Calculations on a (11-20)-oriented MnScCsBr6 surface in P312 (film 10.2 angstroms in thickness) with HSE06 hybrid DFT yield an ionization energy of 6.96 eV.